Calculations on HfO2 with the monoclinic P21/c structure, Mn acceptors on 3.12% of the cation sublattice, O-site vacancies (1.56%) providing charge compensation (0 GPa, Hf31MnO63 quasirandom supercell, single configuration) with r²SCAN+rVV10 (remark: not checked against measurements) yield a Hill bulk modulus of 194 GPa and a Hill shear modulus of 100 GPa.

With r²SCAN with HSE06 band edges, we obtain for the C interstitial in HfZrO4 [P2_1, no. 4] (ordered alloy) (remark: a lower state may be missing; an unsure finite-size correction; the host's gap may be too narrow) a transition level above valence band (+4/+2) of 2.52 eV and a transition level below conduction band (+4/+2) of 3.19 eV.

With r²SCAN, we obtain for an O atom (bonded to 4 Zn; 3.15 Å from the defect) at interstitial H (charge -1; as H on metal; nearest metals In at 1.8 Å, Zn at 2.7 Å, Zn at 2.7 Å, Ga at 2.9 Å and Ga at 3.3 Å) in amorphous InGaZnO4 of low density (5.24 g/cm³) (remark: such values missed their lab check; a learned potential made the glass; usually not the lowest form at this charge) a quadrupole coupling C_Q of ¹⁷O of 1.27 MHz and a field-gradient asymmetry η of 0.24.

Calculations on gaseous Ni(CNMe) (name: (methyl isocyanide)nickel) with ωB97M-V//ωB97X-D3(BJ) (remark: not checked against measurements; the double hybrid and the other functionals disagree; spin-contaminated) yield an adiabatic electron affinity of 0.04 eV and an anion vertical detachment energy of 0.36 eV.

With r²SCAN+rVV10 on rescaled rev-vdW-DF2 geometries, we obtain for the Rh(110) slab with a single Zn-for-Rh substitution at 5.2 Å depth (remark: the same calculation in rev-vdW-DF2 missed its lab check on pure metals) a substitution energy (Zn taken from solid Zn, Rh returned to solid Rh) of -0.62 eV.

With ωB97M-V//ωB97X-D3(BJ), we obtain for the gas-phase fragmentation of InCl2(PH3)⁺ to Cl⁺ and neutral InCl(PH3) (remark: not checked against measurements) a dissociation energy at 0 K of 8.13 eV.

Calculations on an O atom (bonded to 3 In; 3.28 Å from the defect) at an O vacancy (charge +2; the missing O was bonded to 4 In; nearest metals In at 2.2 Å, In at 2.3 Å, In at 2.3 Å, In at 2.7 Å and In at 3.6 Å) in amorphous In2O3 with r²SCAN (remark: not checked against measurements; a learned potential made the glass; includes a lasting rearrangement of the glass; without the cell's charged background, about 0.2 eV higher per unit of positive charge; with the core hole its sign may differ) yield an initial-state O 1s binding-energy shift (relative to its element's mean in the defect-free film) of -0.26 eV and an initial-state O 1s binding-energy shift (relative to the same atom without the defect) of -0.03 eV.

With PBEsol, we obtain for Hf0.5Zr0.5O2:Al (Pca2₁, 6.25% cation-site substitution, 1.56% of O sites vacant for charge balance) (epitaxially strained to the (001) plane of the polar phase at +2% biaxial strain, in its own lowest-energy orientation, single Hf15Zr15Al2O63 SQS) (remark: not checked against measurements) an energy relative to the polar Pca21 film of -12.0 meV per formula unit.

With HSE06 (partly with r²SCAN force constants) + T-matrix and Boltzmann transport, we obtain for a N atom occupying an O lattice site in rutile GeO2 (uncharged, spin moment 1 μB per defect, 1e20 defects per cm³) (remark: the same calculation in r2SCAN missed its lab check; leaves out scattering by the defect's spin or reorientation) a lattice thermal conductivity at 300 K (perpendicular to c) of 42.5 W/(m K) and a lattice thermal conductivity at 300 K (along c) of 68.8 W/(m K).

With binary-encounter-Bethe (BEB) theory on Hartree-Fock orbitals with an ωB97M-V threshold, we obtain for gaseous PdS (name: palladium monosulfide) (remark: not checked against measurements; Hartree-Fock's electronic state may differ from DFT's) a total electron-impact ionization cross section at 70 eV of 9.21 Å², a total electron-impact ionization cross section at 100 eV of 8.88 Å², a total electron-impact ionization cross section at 200 eV of 7.10 Å², a total electron-impact ionization cross section at 500 eV of 4.24 Å² and a total electron-impact ionization cross section at 1000 eV of 2.59 Å².

With r²SCAN, we obtain for P42/nmc tetragonal Hf0.5Zr0.5O2, Lu on 12.5% of cation sites, compensating O vacancies on 3.12% of O sites (0 GPa, Hf14Zr14Lu4O62 quasirandom supercell, single configuration) (remark: the same calculation in r2SCAN+rVV10 missed its lab check) an energy relative to the polar Pca21 phase of -1.2 meV per formula unit.

Calculations on the aqueous oxidation of the Ge-Si bond of Ge(GeH3)2(OH)-SiH3 (a cluster model of SiGe) by HO2⁻ (3 further explicit waters, etchant at 1 mol/L, multistep oxidation) with ωB97M-V/SMD//B3LYP-D4 (remark: this method missed its lab check; no saddle was found, so a constrained structure stands in for it) yield an electronic energy of the second transition state relative to the separated reactants (Ge-Si breaks) of -54.3 kJ/mol.

Calculations on magnesium-doped wurtzite ZnO (50% of cation sites) ((0001) film, -1% biaxial strain, one Zn24Mg24O48 SQS, single-domain) with r²SCAN+rVV10 (remark: not checked against measurements) yield an elastic constant C11 of 211 GPa, an elastic constant C12 of 124 GPa, an elastic constant C13 of 108 GPa, an elastic constant C33 of 207 GPa and an elastic constant C44 of 43 GPa.

Calculations on the surface step SiHOC(CH3)(CHC(CH3)(O))* → SiOC(CH3)(CHC(CH3)(O))* + H* on the Ni/Si-terminated NiSi(111) surface with rev-vdW-DF2 (remark: this method missed its lab check; the saddle has no imaginary mode on a rigid slab; the saddle is mainly another motion than the bond's breaking) yield an activation barrier from the adsorbed reactant of 0.51 eV.

Calculations on the gas-phase reaction CuCp(PMe3) → CuCp + PMe3 with a collision-limit estimate on r²SCAN-D4//PBE0-D3(BJ) (remark: not checked against measurements) yield a log10 of an upper bound on the high-pressure rate constant in s⁻¹ (200 °C) of -9.5, a log10 of an upper bound on the high-pressure rate constant in s⁻¹ (300 °C) of -4.5 and a log10 of an upper bound on the high-pressure rate constant in s⁻¹ (400 °C) of -1.1.

Calculations on the Si vacancy in the core of the Si-core 90° partial of Shockley type on the basal plane of SiC [P6_3mc, no. 186] (4H polytype, Burgers vector 1/3⟨1-100⟩, line along ⟨11-20⟩, glide plane (0001), core structure: glide set, with the single-period reconstruction, one defect per 12.3 Å of line) with r²SCAN (remark: not checked against measurements; a neighbour fills the vacancy at the core or in the bulk) yield a transition level above the bulk valence band (+2/+1, at the core) of 0.75 eV, a transition level above the bulk valence band (+1/0, at the core) of 1.21 eV, a transition level above the bulk valence band (0/-1, at the core) of 1.88 eV, a transition level above the bulk valence band (+2/+1, in the bulk) of 0.93 eV, a transition level above the bulk valence band (+1/-1, in the bulk) of 1.42 eV and a transition level above the bulk valence band (-1/-2, in the bulk) of 2.01 eV.

With r²SCAN+rVV10, we obtain for the reaction Sr(acac)2* → Sr vacancy + Sr(acac)2(g) at a top Sr atom (originally bonded to 7 F) on SrF2(111) (1.29 nm² cell) (remark: not checked against measurements; crowded by its periodic images) a desorption energy of the etch product of 5.20 eV.

With PBEsol on rescaled r²SCAN geometries, we obtain for a self-supporting film (orientation (111), thickness 0.4 nm) of ZrN [Fm-3m, no. 225] (3 atomic planes, top and bottom surfaces terminated by zirconium) (remark: this method missed its lab check on elements' work functions) a work function of 4.45 eV.

Calculations on TiO2 (rutile) ((110) film clamped to the lattice of MoO2, space group Imma, the ideal rutile cell's axes a ≤ b) with LDA (remark: not checked against measurements) yield a lattice constant a of 4.709 Å, a lattice constant b of 4.709 Å, a lattice constant c of 2.758 Å, a volume per formula unit of 30.55 Å³ and a largest deviation of a cell angle from 90° of 2.6 degrees.

Calculations on dichlorobis(cyclopentadienyl)hafnium adsorbed on a-Al2O3 (7.2 OH/nm²) (cell footprint 1.11 nm²) with r²SCAN+rVV10 (remark: one patch of a glass that a learned potential made; the slab has a lower form) yield a shortest distance from the molecule's Hf to the surface's O of 2.14 Å, a shortest distance from the molecule's Cl to the surface's H of 2.14 Å, an elongation of the molecule's most stretched Hf-Cl bond on adsorption of 12 % and a net Bader charge of the adsorbed molecule of -0.03 e.

With r²SCAN+rVV10, we obtain for H adsorbed on clean NiAl(110), coverage 4.3 nm⁻² (simulation cell with a 0.92 nm² cross-section parallel to the surface) a mean Bader charge (added H bonded to 1 Al and 2 Ni) of -0.45 e, a mean H-Ni bond length (added H bonded to 1 Al and 2 Ni) of 1.680 Å and a mean H-Al bond length (added H bonded to 1 Al and 2 Ni) of 1.998 Å.

With LDA, we obtain for an antiparallel bilayer of CdI2-type CaCl2 on InSe in AbbA AcB stacking (sites lettered from the bottom, anions in capitals, strained to a common lattice) (remark: not checked against measurements) an energy relative to AbbA BaC stacking of 62.11 meV per unit cell, an interlayer spacing between the facing atomic planes of 3.659 Å and an electrostatic potential step (vacuum above minus below) of 72.9 mV.

With r²SCAN+rVV10, we obtain for an unsupported (101) nanosheet comprising 5 cationic layers of t-HfO2 (P42/nmc) (Miller indices referred to a 3.6 × 3.6 × 5.2 Å cell, under +3% biaxial strain, clean surfaces, symmetry-constrained) (remark: not checked against measurements; keeps its phase only while its symmetry is held) a surface energy (mean of both faces, relative to the equally strained crystal) of 1.8 J/m2, an energy relative to the bulk monoclinic (P21/c) phase without strain of 695.9 meV per cation, an energy above the lowest structure found for this film of 59 meV per cation and a magnitude of the difference between its faces' vacuum levels of 0.00 eV.

With ωB97M-V/C-PCM//B3LYP-D4 with no outer waters and a literature proton hydration energy, we obtain for the aqueous half-reaction [Ce(NH3)(H2O)8]⁴⁺ + e⁻ ⇌ [Ce(NH3)(H2O)8]³⁺ (remark: the same calculation in ωB97M-V/SMD missed its lab check) a standard reduction potential vs SHE of 3.30 V.

Calculations on the gas-phase conversion of Zn(C2H5)2 to Zn(C2H5)(SiH3) via silylation by SiH4 with release of C2H6 with ωB97M-V//ωB97X-D3(BJ) (remark: not checked against measurements) yield an activation enthalpy at 298 K (from separated reactants, singlet path) of 172.5 kJ/mol.

Calculations on a F atom occupying an O lattice site in hexagonal La2O3 [P-3m1, no. 164] (charge 0, spin 1/2, on the O site with 6 La at a mean 2.73 Å, about C3v symmetry, nucleus: La with 7 O at 2.33 to 2.75 Å, 3.86 Å from the atom with the most spin, mean of 3 alike) with HSE06 (remark: this charge is never the stable one; the defect's images may have set the spin's place) yield a net spin on the atom (in its Voronoi cell) of 0.006 electrons, a net d spin on the atom (in its PAW sphere) of 0.003 electrons and a net f spin on the atom (in its PAW sphere) of 0.002 electrons.

Calculations on gaseous Fe(CO)3(NH3) (name: amminetricarbonyliron) with ωB97M-V//ωB97X-D3(BJ) (remark: a ground state's spin is unsure) yield a change in the cation's energy on relaxing from the neutral's geometry of -0.76 eV.

Calculations on the aqueous cleavage of the Al-O bond of Al(OH)2(H2O)-OSi(OH)3 (a cluster model of a silicate of Al) by acid hydrolysis with H3O⁺ (hydrolytic pathway, 1 M etchant, 3 added explicit waters) with LC-ωPBE-D3(BJ)/SMD//B3LYP-D4 (remark: this method missed its lab check; the change with temperature is unreliable; the metal has fewer neighbors than in many solids, so may react far more easily than its film; the metal may hold too few waters; ωB97M-V's barriers on metals are below measured ones; forms with a further bridge, which can be much lower, were left out) yield a log10 of the Eyring rate per bond in s⁻¹ (80 °C, 1 mol/L of etchant) of 7.4 and a log10 of the Eyring rate per bond in s⁻¹ (160 °C, 1 mol/L of etchant) of 6.5.

Calculations on the H interstitial in GaAs (C3v-symmetric defect, net charge -1) with HSE06 at r²SCAN's lattice yield a bond length H-Ga (at the defect, 64-site cell, one k-point) of 1.666 Å.

With r²SCAN-D4/SMD//B3LYP-D4, we obtain for the cleavage of the Si–N bond of the silicon nitride cluster model Si(OH)3-NHSiH3 by HF in aqueous solution (explicit solvation by 3 further H2O, 1 mol dm⁻³ etchant, by an associative mechanism) (remark: this method missed its lab check) a Gibbs energy of the reactant complex relative to the separated reactants (25 °C) of 13.1 kJ/mol, a Gibbs energy of the first transition state relative to the separated reactants (Si-F forms, 25 °C) of 39.7 kJ/mol, a Gibbs energy of the intermediate relative to the separated reactants (adduct, 25 °C) of -12.2 kJ/mol, a Gibbs energy of the second transition state relative to the separated reactants (Si-N breaks, 25 °C) of -4.8 kJ/mol and a Gibbs energy of the product complex relative to the separated reactants (25 °C) of -43.9 kJ/mol.

With LDA, we obtain for TiO2 (rutile) ((101) film clamped to the lattice of SnO2, space group Pc, the ideal rutile cell's axes) (remark: not checked against measurements) a lattice constant a of 4.700 Å, a lattice constant b of 4.724 Å, a lattice constant c of 2.906 Å, a volume per formula unit of 32.17 Å³ and a largest deviation of a cell angle from 90° of 4.2 degrees.

With r²SCAN-D4//ωB97X-D3(BJ), we obtain for the gas-phase oxidative addition of HCl to CuI to form CuHClI (remark: the same calculation in ωB97M-V missed its lab check on activation energies) an activation enthalpy at 298 K (from separated reactants, triplet path) of 163.8 kJ/mol.